Calculated properties

Task: estimate the r2SCAN on HSE06 geometries result for a Ge_Si-Feᵢ pair in diamond cubic silicon (Fd3̄m) (charge +1, spin 3/2, about Cs symmetry, nucleus: Si with 4 Si at 2.33 to 2.39 Å and 1 Fe at 2.47 Å, 2.47 Å from the atom with the most spin).
Answer: N↑ − N↓ in the atom's Voronoi cell 0.026 electrons

Q: What does r2SCAN on HSE06 geometries give for Ge on Si's site next to interstitial H in 4H-SiC (P63mc) (4H polytype, charge 0, spin 1/2, on the quasi-cubic site of Si, about Cs symmetry, nucleus: Si with 4 C at 1.87 to 1.89 Å, 3.97 Å from the atom with the most spin, mean of 2 alike) (remark: this charge is never the stable one)?
A: The N↑ − N↓ in the atom's Voronoi cell is 0.017 electrons.

Q: What does HSE06 give for Cuᵢ in α-quartz silica (charge 0, spin 1/2, about C2 symmetry, nucleus: Cu with 2 O at 2.15 to 2.16 Å and 1 Si at 2.33 Å, part of the defect and with the most spin) (remark: this charge is never the stable one)?
A: The N↑ − N↓ in the atom's Voronoi cell is 0.354 electrons, the net s-electron spin within the atom's projector augmented-wave sphere is 0.143 electrons, the p contribution to the site's PAW-sphere spin magnetisation is 0.022 electrons and the N_d↑ − N_d↓ in the atom's PAW sphere is -0.050 electrons.

Q: What does DD-PBE0 on HSE06 geometries give for a Sn_Hf-V_O pair in monoclinic hafnium oxide (charge -1, spin 1/2, on the O site with 3 Hf at a mean 2.08 Å, about C1 symmetry, nucleus: Sn with 3 O at 2.12 to 2.44 Å, part of the defect and with the most spin)?
A: The N↑ − N↓ in the atom's Voronoi cell is 0.377 electrons.

Task: estimate the PBEsol on HSE06 geometries result for a Si_N-V_N pair in beta-silicon nitride (charge -3, spin 1/2, on the N site with 3 Si at a mean 1.74 Å and the N site with 3 Si at a mean 1.74 Å, about C1 symmetry, nucleus: Si with 4 N at 1.69 to 1.75 Å, 5.23 Å from the atom with the most spin).
Answer: N↑ − N↓ in the atom's Voronoi cell 0.012 electrons